Computed values

Li2HgSnTe4 in I-42m, temperature: 300 / r2SCAN+rVV10 / lattice thermal conductivity κL in the c direction at 300 K from the phonon BTE with the r2SCAN functional: 0.93 W/m-K
Sc2SnTe4 in Pnma, (100) surface / DFT-r2SCAN / ionisation energy: 5.06 eV
ZnGa4As4S in R3m / DFT-HSE06 / κ_lat (a axis, 300 K, HSE06 BTE): 22.03 W/m-K / lattice thermal conductivity κb at 300 K from HSE06 BTE calculations: 22.03 W/m-K / lattice thermal conductivity along the c axis at 300 K (BTE, HSE06): 16.83 W/m-K / phonon mean-free-path at a normalised accumulated thermal conductivity of 0.5 at 300 K (Peierls–Boltzmann equation, HSE06): 222.2 nm / average isotopically pure lattice thermal conductivity at 300 K (BTE, HSE06): 20.66 W/m-K / four-phonon scattering fraction for heat-carrying phonons at 300 K (BTE, HSE06): 9.1 %
MgAgAl(112) in Cmcm / DFT-r2SCAN / vacuum work function: 3.94 eV
CaZnSn3O8 in P63mc / DFT-HSE06 / theoretical bandgap energy: 3.45 eV
Ni₄GaO₈ in I-4m2 / DFT-r2SCAN / total magnetic moment per atom: 0.23 μ_B/atom
Al₂Si₅C₅N₂ in R3m / an optimally tuned hybrid / theoretical bandgap energy: 1.94 eV
Ba₂In₂O₄(O₂) in Amm2 / DFT-r2SCAN / theoretical bandgap energy: 1.72 eV